DFT results

SnSi7Ge2 (Cm) was studied in r2SCAN-L (remark: doubtful: it includes the strain energy of another functional's geometry), where its energy of mixing from SnGe9 and SnSi9 in the Imm2 structure equals 10.82 meV/atom.